First-principles data

When NiMgF6 (R-3, No. 148) is calculated with r2SCAN-L, the change of ¹⁹F's shielding with volume is -0.53 ppm per % and the largest span of ¹⁹F's shielding is 100 ppm.